HSE06 on r²SCAN geometries gives a Ga atom (bonded to 6 O; 2.61 Å from the defect) at interstitial H (charge -1; as a hydroxyl; nearest metals Ga at 2.4 Å, Ga at 2.6 Å, Ga at 2.8 Å, Ga at 2.8 Å and Ga at 2.9 Å) in Ga2O3 in the amorphous phase (remark: such values missed their lab check; a learned potential made the glass; metals trap two of the electrons) a ⁷¹Ga QCC (C_Q) of 13.0 MHz.